Calculated properties

At the PBEsol level, Mn2CoPd9 (space group I4/mmm) (I4/mmm order with 56% unlike pairs) shows a formation energy per atom of -0.10 eV/atom.